First-principles data

We ran rev-vdW-DF2 on 3R-ZrCl₂ and found that its nearest-neighbor Cl-Cl distance is 3.388 Å, its minimum Cl-Zr distance is 2.602 Å and its nearest-neighbor Zr-Zr distance is 3.388 Å. When WOCl4 (space group I4) is calculated with rev-vdW-DF2 (remark: has imaginary modes), the nearest-neighbor Cl-Cl distance is 3.236 Å, the minimum Cl-O distance is 2.961 Å, the minimum Cl-W distance is 2.305 Å and the minimum O-W distance is 1.751 Å.